rhodium (Fm-3m), random distribution of Zr on the Rh sublattice, c = 2.9/100 per lattice site / LDA on PBEsol geometries / N(EF) 1.2 states/(eV atom)
molybdenum (Im-3m), random distribution of Mg on the Mo sublattice, c = 3.0/100 per lattice site / LDA on PBEsol geometries / N(EF) 0.54 states/(eV atom)
Cu2Al3 (P-3m1), randomly distributed Al vacancies, Al-site fraction 10%, overall site fraction 6.0/100 / DFT-PBEsol / N(EF) 0.23 states/(eV atom)
copper (Fm-3m), random distribution of I on the Cu sublattice, c = 2.9/100 per lattice site / LDA on PBEsol geometries / N(EF) 0.29 states/(eV atom)
ditantalum silicide (I4/mcm), isolated [100] nanowire with a diameter of 0.45 nm, made, Ta4Si2 per period, 6 atoms in total / PBEsol on rescaled r2SCAN geometries / N(EF) 1.03 states/(eV atom)
ruthenium (P63/mmc), self-supporting film (orientation (10-10), thickness 1.17 nm), 10-atomic-layer film, two Ru-terminated surfaces, each with a first interlayer distance of 0.78 Å as cleaved, 8.7 H adatoms per nm² in an ordered array on the upper one / DFT-r2SCAN (remark: magnetic here, unlike the bulk, perhaps spuriously; functionals differ widely on its moments) / DOS(EF) normalised by the number of atoms in the conductor 0.891 states/(eV atom)
scandium trialuminide (Pm-3m), random distribution of Sb on the Al sublattice, Al-site fraction 4%, overall site fraction 2.9/100 / LDA on PBEsol geometries / N(EF) 0.38 states/(eV atom)
copper dialuminide (I4/mcm), random distribution of Ni on the Cu sublattice, Cu-site fraction 19%, overall site fraction 6.2/100 / DFT-PBEsol / N(EF) 0.38 states/(eV atom)